Simulation summary

crystal & system & method & lattice parameter a [Å] & mean nearest-neighbour (NN) spacing [Å] & vertical height h between the lowest and highest atoms [Å] \\
\hline
gold (Au) & (001)-oriented film, about 12 Å thick & PBE & 3.320 & 2.829 & 9.656 \\